{"compound": "3C-aluminum nitride", "system": "(110)-oriented surface, film 6.2 angstroms in thickness", "method": "r2SCAN", "remark": "doubtful: it includes the strain energy of another functional's geometry", "surface energy [J/m2]": 2.49}
{"compound": "copper", "system": "(001)-oriented surface, film 10.7 angstroms in thickness", "observed": "Cu (Fm-3m): mean surface energy = 1.67 J/m² (near melting point)", "method": "LDA", "surface energy [J/m2]": 1.96}